{"compound": "the gas-phase reaction CF4 → CF3 + F", "method": "PBE0-D3(BJ)", "r(C-F), leaving ligand, reactant geometry [Å]": 1.318, "total Wiberg-Mayer bond order to the leaving ligand": 0.92, "relaxed force constant of the bond that breaks [N/m]": 609, "QTAIM charge of the leaving ligand in the reactant [e]": -0.65, "electronic dissociation energy to unrelaxed fragments [kJ/mol]": 537}
{"compound": "gas-phase reaction COF2 → COF + F", "method": "PBE0-D3(BJ)", "r(C-F), leaving ligand, reactant geometry [Å]": 1.309, "total Wiberg-Mayer bond order to the leaving ligand": 0.93, "relaxed force constant of the bond that breaks [N/m]": 638, "QTAIM charge of the leaving ligand in the reactant [e]": -0.64, "electronic dissociation energy to unrelaxed fragments [kJ/mol]": 515}
{"compound": "gas-phase reaction CH3F → CH3 + F", "method": "PBE0-D3(BJ)", "r(C-F), leaving ligand, reactant geometry [Å]": 1.378, "total Wiberg-Mayer bond order to the leaving ligand": 0.88, "relaxed force constant of the bond that breaks [N/m]": 531, "QTAIM charge of the leaving ligand in the reactant [e]": -0.67, "electronic dissociation energy to unrelaxed fragments [kJ/mol]": 498}